Computed values

compound, symmetry, functional, calculated bandgap energy [eV]
RhTeI, "F4̄3m, #216", HSE06, 1.42